Ti [#194], free-standing 0.93 nm thick (0001) film, 4 atomic layers, 300 K, current along [11-20]
functional: PBEsol on rescaled r²SCAN geometries
remark: not checked against measurements; the relaxation wasn't fully converged; functionals differ widely on its moments
ballistic conductance per width: 12.1 G₀/nm
ballistic conductance per cross-sectional area: 1.02 ×10¹⁵ S/m²
ratio to the bulk's ballistic conductance per area: 1.56
ratio to the bulk's conductivity (at the same constant relaxation time): 1.25
share of the ballistic conductance in the majority spin channel: 42 %

the reaction Ru(CH2CHCHCH2)(PhEt)* → Ru(CH2CHCHCH)(PhEt)* + H* on Ru(10-15) precovered with 11.8 H per nm², 1.69 nm² cell, PhEt: ethylbenzene
functional: harmonic transition-state theory on optB88-vdW//rev-vdW-DF2
remark: the same calculation in rev-vdW-DF2 missed its lab check on clean surfaces' barriers; the barrier may be too low, as DFT didn't follow the whole path; may be too fast, as any rise to the separated fragments isn't counted
log10 of the reaction probability per collision from the gas (300 °C, if the layer doesn't block it): 0.0

amorphous oxide of In and Ga in the atomic ratio 3:1, O atom (bonded to 3 In; 2.75 Å from the defect) at an O vacancy holding two H (charge 0; as two H on metals; the missing O was bonded to 4 In; nearest metals In at 2.2 Å, In at 2.2 Å, In at 2.2 Å, In at 2.4 Å and In at 3.7 Å)
functional: r2SCAN
remark: such values missed their lab check; a learned potential made the glass
quadrupole coupling C_Q of ¹⁷O: 5.19 MHz
field-gradient asymmetry η: 0.33

bixbyite In2O3 [#206], molybdenum atom occupying an indium lattice site paired with an aluminum atom occupying an indium lattice site, charge +2, spin 1/2, on the In site with 6 O at a mean 2.18 Å and the In site with 6 O at a mean 2.19 Å, about C1 symmetry, nucleus: In with 6 O at 2.12 to 2.38 Å, 3.35 Å from the atom with the most spin
functional: PBEsol on HSE06 geometries
quadrupole coupling eQVzz/h of ¹¹⁵In: -133 MHz
net spin on the atom (in its Voronoi cell): 0.001 electrons

polar orthorhombic (Pca21) ZrO2 with La on 6.25% of the cation sites and compensating vacancies on 1.56% of the O sites, (001) film at -1% biaxial strain, one quasi-random Zr30La2O63 cell, lowest unconstrained path found for polarization reversal in 32 formula units
functional: r²SCAN+rVV10
remark: not checked against measurements
switching barrier: 31.0 meV per formula unit

reaction of aqueous OH⁻ and N(CH3)4⁺ with Si(SiH3)(OH)2-H that breaks its Si-H bond (a cluster representing silicon), 3 further explicit waters, etchant at 1 mol/L, its parts already together, associative path
functional: ωB97M-V/SMD//B3LYP-D4
remark: this method missed its lab check; the change with temperature is unreliable
Gibbs energy barrier at 80 °C (largest rise from the reactants or any minimum reached first): 42.8 kJ/mol
log10 of the Eyring rate per bond in s⁻¹ (80 °C, 1 mol/L of preassociated etchant): 6.5

amorphous oxide of In and Ga in the atomic ratio 1:5, O atom (bonded to 3 Ga; 2.92 Å from the defect) at an O vacancy holding one H (charge +1; as H on metal; the missing O was bonded to 1 In and 2 Ga; nearest metals Ga at 1.7 Å, In at 2.2 Å, Ga at 2.8 Å, Ga at 3.0 Å and Ga at 3.3 Å)
functional: LAK on r²SCAN geometries
remark: such values missed their lab check; a learned potential made the glass; includes a lasting rearrangement of the glass
quadrupole coupling C_Q of ¹⁷O: 4.63 MHz

the first intermediate in the aqueous cleavage of the Si-Si bond of SiH2(SiH3)-SiH3 (a cluster model of silicon) by HF2⁻, no further explicit waters, etchant at 1 mol/L, associative path; at this point: adduct
functional: B3LYP-D4/C-PCM
Si-Si distance (bond to the leaving group): 2.341 Å
Si-F distance (new bond): 1.762 Å
angle between the new bond and the bond to the leaving group: 97 degrees

diffusion of N toward the bulk at the Ni/Si-terminated NiSi(010) surface, axes b < a < c, the most weakly bound atom of an adsorbed layer of 10.4 N atoms/nm² (6 per cell), with the others left on the surface, from its most stable site on the surface to that up to 2.15 Å deep
functional: RPBE on rescaled rev-vdW-DF2 geometries
remark: not checked against measurements; a lower route may have been missed; the saddle leads to a state with a displaced host atom
overall barrier (without zero-point energy): 1.54 eV

fluorinated monoclinic HfO2(-111) at a coverage of 18.3 F nm⁻², one impact of a neutral 25 eV Ar atom, incident at 30° from the normal, on a line that passes 1.72 Å from F 1.0 Å above the top and 1.09 Å from Hf 0.5 Å below the top, slab at 0 K, at the moment of the greatest force on the projectile
functional: PBEsol on r²SCAN geometries
remark: not checked against measurements; one trajectory, not a mean
potential energy (relative to the slab at rest and the projectile far away): 9.23 eV

ZnTe, copper atom occupying a zinc lattice site, in its lowest form at each charge
functional: r2SCAN
remark: not checked against measurements
isotropic principal value of the elastic dipole (positive if it expands the crystal) (charge -1, Fermi level at the valence band top): -2.8 eV

GaN, interstitial fluorine paired with a scandium atom occupying a gallium lattice site, net spin 0 μB at charge +1 and 1 μB at charge 0
functional: r2SCAN
remark: the same atoms are lower as another defect; one charge is never the lowest (negative U); one charge would lose its carrier to a band
mass-weighted displacement ΔQ between the charge states (+1/0): 6.13 amu^½ Å
largest displacement of an atom between the charge states (+1/0): 1.21 Å

peroxyacetic acid/HF oxidation of the Si-Si bond in the silicon cluster model SiH(SiH3)F-SiH3, in water, 3 further explicit waters, etchant at 1 mol/L, its parts already together, multistep oxidation
functional: ωB97M-V/C-PCM//B3LYP-D4
remark: this method missed its lab check; in ωB97M-V/SMD it lies below a neighboring minimum, so is no barrier from that side
Gibbs energy of the first transition state relative to the separated reactants (Si-O forms and H transfer, 25 °C): 47.0 kJ/mol

dissociation of adsorbed CHCHN into adsorbed C2H2 and N on the Co/Si-terminated CoSi2(110) surface
functional: RPBE//rev-vdW-DF2
remark: not checked against measurements
reaction energy (each species adsorbed separately): 0.49 eV

4H-SiC, magnesium atom occupying a silicon lattice site paired with a chlorine atom occupying a carbon lattice site, 4H polytype, charge +1, on the C site with 4 Si at 1.89 Å and the Si site with 4 C at 1.89 to 1.90 Å
functional: r2SCAN
Bader charge of Si (one atom 3.8 Å from the defect's centre): 2.73 e
Bader charge of C (one atom 4.0 Å from the defect's centre): -2.73 e
Bader charge of C (mean over 2 atoms 4.1 Å from the defect's centre): -2.74 e

O3 on clean TaC(100), coverage 0.78 per nm², intact
functional: r²SCAN+rVV10
remark: at best metastable, as a reacted form is lower in r2SCAN+rVV10
deformation energy of the surface: 1.12 eV
deformation energy of the adsorbate: 1.24 eV
interaction energy of the deformed adsorbate and surface: -7.18 eV
nonlocal dispersion term of the adsorption energy: -0.19 eV
zero-point energy change on adsorption: 0.02 eV
highest harmonic wavenumber of the adsorbate: 888 cm-1